Computed values

crystal	symmetry	system	functional	remark	quadrupole coupling eQVzz/h of ²⁷Al [MHz]	net spin on the atom (in its Voronoi cell) [electrons]
alpha-aluminum(III) oxide	R-3c	defect pair of Hf incorporated on the Al sublattice and the Al vacancy (Hf_Al–V_Al), charge 0, spin 1, about C1 symmetry, nucleus: Al with 6 O at 1.83 to 1.96 Å, 1.88 Å from the atom with the most spin	DD-PBE0 on HSE06 geometries	-	-1.89	-0.004
AlN (aluminium nitride)	-	defect pair of Be incorporated on the Al sublattice and the H interstitial (Be_Al–H_i), charge -1, spin 1/2, about Cs symmetry, nucleus: Al with 4 N at 1.87 to 1.91 Å, 3.86 Å from the atom with the most spin, mean of 2 alike	DD-PBE0 on HSE06 geometries	this charge is never the stable one	-3.34	0.016